Computed values

Within ωB97X-D3(BJ), gaseous MoOCl(NMe2)⁻ (doublet, anion of: chloro(dimethylamido)oxomolybdenum) is found to have a Hirshfeld spin density on Cl of 0.05 and a Hirshfeld α − β electron population of the N(CH₃)₂ fragment of 0.06. S substituting for Al at the coincidence interface of Al-terminated θ-CuAl2(001) with two sheets of graphene (solute density one per 1.08 nm², 3:20 coincidence cell, 15° rotation, graphene strained by 3.5% and -0.4%) was studied in RPBE+D4 (remark: not checked against measurements; an idealized interface, with no sites tried inside the graphene; the solute relaxes over 1 Å off that site), where its min E_seg vs. substitutional solute in bulk CuAl2 (E_seg < 0: segregation favored) equals -1.29 eV. Ta at the Σ13 symmetric tilt grain boundary of bcc Mo with boundary plane (510) and tilt axis [001] (one segregated atom for every 0.76 nm² of boundary) was studied in PBEsol (remark: only its sign in r2SCAN was checked against measurements), where its Rice-Wang strengthening energy per solute atom (positive = strengthening, negative = embrittling), solute left at its as-cleaved site equals 0.59 eV. tetragonal P42/nmc Hf0.5Zr0.5O2 with Sn substituting 6.25% of the cations (zero stress, one Hf15Zr15Sn2O64 special quasirandom structure (SQS)) was studied in r²SCAN (remark: the same calculation in r2SCAN+rVV10 missed its lab check; the tetragonal cell has distorted in this method), where its ΔE relative to the polar Pca2_1 phase equals 48.9 meV per formula unit. An O atom (bonded to 1 In, 1 Ga and 1 Zn; 3.29 Å from the defect) at an O vacancy (charge +2; the missing O was bonded to 1 Ga and 2 Zn; nearest metals Zn at 1.9 Å, Zn at 2.1 Å, Ga at 2.6 Å, Ga at 3.1 Å and Zn at 3.2 Å) in amorphous multicomponent oxide with In, Ga and Zn cations in a mole ratio of 1:1:2 was studied in r²SCAN (remark: such values missed their lab check; a learned potential made the glass), where its C_Q(¹⁷O) equals 6.05 MHz and its EFG tensor asymmetry equals 0.13. Within r2SCAN+rVV10, a freestanding (110)-oriented tetragonal Hf0.5Zr0.5O2 (P42/nmc) thin film with a thickness of 6 cation layers (indexing cell: 3.6 × 3.6 × 5.2 Å, cation order: alternating Hf/Zr planes, NH3 coverage: 1 per 26 Å² cell on each face) (remark: not checked against measurements; it may have no barrier to the lower form; only metastable) is found to have a mean effective coordination number CN_eff for cation plane 1 from the top surface and its counterpart from the bottom surface of 6.2, a mean effective coordination number CN_eff for cation plane 2 from the top surface and its counterpart from the bottom surface of 6.9 and a mean effective coordination number CN_eff for cation plane 3 from the top surface and its counterpart from the bottom surface of 6.5. Within r2SCAN with semicore states, an O atom (bonded to 3 In and 1 Ga at 2.03 to 2.29 Å) in amorphous In-Ga oxide (In:Ga = 1:1) (defect-free, quenched sample 1) (remark: such values missed their lab check; a learned potential made the glass) is found to have a C_Q(¹⁷O) of -1.71 MHz. A C atom (bonded to H, C and N, and to O of the surface) of intact adsorbed pyrrole on Ir(111), with a quarter layer of O in fcc hollows (2×2) (coverage 0.98 per nm²) was studied in r2SCAN ΔSCF on r2SCAN+rVV10 geometries (remark: its lab check passed, but had no case like this; a bond of the surface opens), where its binding energy of the C 1s photoemission line (zero at the Fermi level, calibrated using one measured line) equals 286.39 eV.